First-principles data

At the r²SCAN+rVV10 level, orthorhombic RbEuSiS4 (P212121) (remark: without LO-TO splitting) shows an ω_max(Γ) of 541 cm⁻¹.